DFT results

rock-salt TaC(001) / bcc Mo(110) junction, bottom-to-top order, 5:7 surface-cell match, maximum strain 0.6%, 9° twist between close-packed rows of successive crystals | DFT (r2SCAN) (remark: an idealized interface) | net Bader charge per unit area on the bottom TaC layer: -2.0 e/nm² | Bader charge per area on the upper Mo (positive = electron loss): 2.0 e/nm²